Simulation summary

mBEEF run on Hf2Ta2C3N (Pmmm), neutral Ta vacancy, 32-atom cell finished: density of states within about 0.4 eV of the Fermi energy = 0.210 states/eV per atom
HSE06 run on Ba2Cd (I4/mmm), (110) surface, 17.8 Å film (remark: doubtful: it includes the strain energy of another functional's geometry) finished: surface energy per unit area = 0.36 J m⁻²
PBEsol run on KCrS2 (potassium chromium disulfide) (R3m), Mg atom occupying a Cr lattice site, site fraction 1/7 finished: net spin magnetization integrated over the cell = 17 μB, maximum local spin moment = 2.718 μB
optB86b-vdW run on ZrSnS4 (P21/m), sheet, 1 layer finished: E_vac − E_CBM = 5.41 eV
PBEsol run on B5N3As2 (Cm), Te substituting for As (site 1 of 2), 1 in 6 finished: energy of substitution = 3.97 eV
HSE06 run on GeSi5(10-11) slab (R32), H-passivated thin film, t = 11.1 Å finished: E_vac − E_CBM = 3.22 eV
AM05 run on La2Ni4GaSi3 (P-4m2), neutral Si vacancy (4-fold site), supercell size: 30 atoms, reference: pure elements (remark: doubtful: it includes the strain energy of another functional's geometry) finished: formation energy = 3.12 eV
PBEsol run on MgLa3Zn4 (R-3m), (10-10) surface, 7.3 Å film finished: theoretical VBM–CBM gap = 0.00 eV
SCAN+rVV10 run on gamma titanium aluminide, Rh atom occupying a Ti lattice site, 6.25% Rh doping finished: density of states within about 0.4 eV of the Fermi energy = 0.791 states/eV per atom
HSE06 run on Cd3Hg2STe4 (P1), (010) surface, 9.0 Å film finished: theoretical VBM–CBM gap = 1.82 eV
BEEF-vdW run on CrCo5, (100)-oriented film, around 7 Å thick, {110} surface in the parent cubic setting, substitutional Rh on the outermost Co sites (remark: doubtful) finished: theoretical VBM–CBM gap = 0.00 eV
r2SCAN+SOC run on ZrTi2MoN2 (P2/m), neutral Ti-on-Mo antisite, supercell size: 24 atoms, reference: pure elements finished: formation energy = -1.30 eV
r²SCAN run on LaGa4Al(110) slab (Cmcm), film 4.3 angstroms in thickness finished: surface energy per unit area = 0.77 J m⁻²
PET-MAD-S 1.6+D3(BJ) (machine-learned potential) run on ordered GaTe0.125Se0.625S0.25 (Pm), neutral Te interstitial, supercell size: 32 atoms, reference: pure elements finished: formation energy = 2.23 eV
PBEsol run on Ga3Al4N3As4 (Imm2) finished: bulk modulus B_0 = 102 GPa
optB88-vdW run on CsGaH2 (P21/m) finished: theoretical VBM–CBM gap = 0.87 eV
PBEsol run on In4Al2P5As (Cm), neutral In vacancy (site 2 of 4), 48-atom cell finished: net spin magnetization integrated over the cell = 0.904 μB, maximum local spin moment = 0.204 μB
HSE06 run on TiIrO4(110) slab (I4_1md), film 9.3 angstroms in thickness finished: theoretical VBM–CBM gap = 0.49 eV
HISS run on Zr2Ni4ZnAl(10-10) slab (P-3m1), film 14.1 angstroms in thickness finished: work function Φ = 3.69 eV
HSE06 run on Ti3Cu4Ge2 (P-62m) finished: theoretical VBM–CBM gap = 0.00 eV
rVV10 run on NaYTl2Cl6(11-20) slab (R-3), film 11.3 angstroms in thickness finished: ionization energy = 6.96 eV
MACE-MPA-0 (machine-learned potential) run on MgHf4Se8 (R-3m), Zr substituting for Hf (site 1 of 2), 1 in 8 finished: energy of substitution = -0.17 eV
v2-sregTM run on MgLaScIn (F-43m) finished: density of states within about 0.4 eV of the Fermi energy = 0.764 states/eV per atom
r2SCAN+rVV10 run on In2Ga4N5As (P3), neutral In vacancy (4-fold site), supercell size: 36 atoms, reference: pure elements finished: formation energy = 6.42 eV